Computed values

Crystal; Case; Method; Remark; Segregation energy referenced to dopants in the middle of the film (negative when segregation is favored) [eV per Gd]
M-phase (P21/c) Hf0.5Zr0.5O2 (111) film with 6 layers of metal ions and vacuum on both sides; Hf and Zr in alternate planes, bare, 2 Gd on Hf sites and 1 O vacancy per 49 Å² cell, dopants in the second cation layer; one-shot HSE06 on r2SCAN+rVV10 orbitals and geometries; the same calculation in r2SCAN+rVV10 missed its lab check; -0.619
M-phase (P21/c) ZrO2 (001) film with 6 layers of metal ions and vacuum on both sides; Gd-doped on Zr sites in a 2×1 cell, 2 Gd and 1 O vacancy per 54 Å² cell, bare, dopants in the outermost cation layer; r2SCAN on r2SCAN+rVV10 geometries; "the same calculation in r2SCAN+rVV10 missed its lab check; includes the doped film's leaving its phase with the dopants in the middle"; -0.241